{"compound": "orthorhombic CsRb4ICl4", "space_group": "#44", "method": "optB88-vdW", "remark": "doubtful: it includes the strain energy of another functional's geometry", "energy relative to the composition-weighted average of CsRb4I5 and CsRb4Cl5 in their Immm forms [meV atom⁻¹]": 16.25}